Calculated properties

compound, space group, case, functional, remark, mean density of states in a window of roughly ±0.4 eV centred on E_F [states/eV per atom]
ZrMoSi2C4, P3m1, P3m1 order with 10% unlike pairs, r2SCAN, "doubtful: the average over energy may be far from the value at the Fermi level itself, and can even change the other way", 0.265